Calculated properties

KVO2(SeO4)·H2O [P21/c]; r2SCAN meta-GGA; elastic modulus c11 71.1 GPa; elastic modulus c12 27.9 GPa; elastic modulus c13 23.5 GPa; elastic modulus c22 68.6 GPa; elastic modulus c23 17.6 GPa; elastic modulus c33 75.1 GPa
Rb2HAsO4·2H2O [P21/c]; r2SCAN meta-GGA; elastic modulus c11 33.5 GPa; elastic modulus c12 18.9 GPa; elastic modulus c13 23.3 GPa; elastic modulus c22 47.2 GPa; elastic modulus c23 27.1 GPa; elastic modulus c33 37.8 GPa
Na4P2S6 [C2/m]; r2SCAN meta-GGA; elastic modulus c11 39.6 GPa; elastic modulus c12 16.2 GPa; elastic modulus c13 10.2 GPa; elastic modulus c22 54.3 GPa; elastic modulus c23 12.6 GPa; elastic modulus c33 43.9 GPa
HgPdLa [P-62m]; r2SCAN meta-GGA; elastic modulus c11 114 GPa; elastic modulus c12 68.7 GPa; elastic modulus c13 68.6 GPa; elastic modulus c33 102 GPa; elastic modulus c44 31.0 GPa
1T-Nb2CS2; r²SCAN+rVV10; elastic modulus c11 278 GPa; elastic modulus c12 59.0 GPa; elastic modulus c13 20.1 GPa; elastic modulus c33 72.9 GPa; elastic modulus c44 18.7 GPa; elastic modulus c14 -0.8 GPa
La2In3Ge2 [C2/m]; r2SCAN meta-GGA; elastic modulus c11 119 GPa; elastic modulus c12 39.4 GPa; elastic modulus c13 32.7 GPa; elastic modulus c22 103 GPa; elastic modulus c23 46.1 GPa; elastic modulus c33 95.4 GPa
Al3YO6 [C2/c]; r2SCAN meta-GGA; elastic modulus c46 17.0 GPa
BiCsP2S6 [P21]; r²SCAN+rVV10; elastic modulus c44 11.1 GPa; elastic modulus c55 5.9 GPa; elastic modulus c66 6.7 GPa; elastic modulus c15 -2.1 GPa; elastic modulus c25 0.0 GPa; elastic modulus c35 5.6 GPa
Y5In2Te2 [Cmce]; r²SCAN+rVV10; elastic modulus c44 38.0 GPa; elastic modulus c55 36.6 GPa; elastic modulus c66 18.9 GPa
C8H18N2O12Se2V2 [P-1]; r²SCAN+U+rVV10; elastic modulus c45 0.9 GPa; elastic modulus c46 3.1 GPa; elastic modulus c56 0.4 GPa
HfNb2Mo [Immm]; r2SCAN meta-GGA; elastic modulus c11 267 GPa; elastic modulus c12 123 GPa; elastic modulus c13 117 GPa; elastic modulus c22 231 GPa; elastic modulus c23 133 GPa; elastic modulus c33 264 GPa
PdErP [Pnma]; r2SCAN meta-GGA; elastic modulus c44 74.7 GPa; elastic modulus c55 63.9 GPa; elastic modulus c66 83.7 GPa